First-principles data

We ran r2SCAN on a double perovskite La₂NiPtO₆(011) slab and found that its ionization potential is 4.27 eV. We ran r²SCAN+rVV10 on the (100) surface of Pb2Bi2S5 [Pnma] and found that its ionization potential is 5.63 eV. When an orthorhombic Tl₂Ag₂GeTe₄(010) slab [No. 42] is calculated with r²SCAN+rVV10, the ionization potential is 4.55 eV. We ran r2SCAN on a tetragonal SrAg₂O₂(100) slab [No. 141] and found that its ionization potential is 4.19 eV. We ran r2SCAN on the (31-1) surface of Ag2TiO3 [C2/c] and found that its ionization potential is 5.85 eV. We ran r2SCAN on a CaC2-type barium peroxide(001) slab and found that its ionization potential is 4.59 eV. When the (0001) surface of ilmenite NaSbO3 [R-3] is calculated with r2SCAN, the ionization potential is 5.64 eV. We ran r²SCAN+rVV10 on a tetragonal In₂AlAs₃(116) slab [No. 119] and found that its ionization potential is 5.30 eV. We ran r2SCAN on the (100) surface of HfGeO4 [I41/amd] and found that its ionization potential is 7.55 eV. We ran r²SCAN+U+rVV10 on the (112) facet of orthorhombic NiSeO₄ (nickel selenate) [No. 63] and found that its ionization potential is 8.00 eV. We ran r²SCAN+rVV10 on the (111) surface of K2WO4 [Pnma] and found that its ionization potential is 5.84 eV. We ran r²SCAN+rVV10 on the (001) facet of monoclinic KV₃O₈ (potassium trivanadate) [No. 11] and found that its ionization potential is 6.45 eV.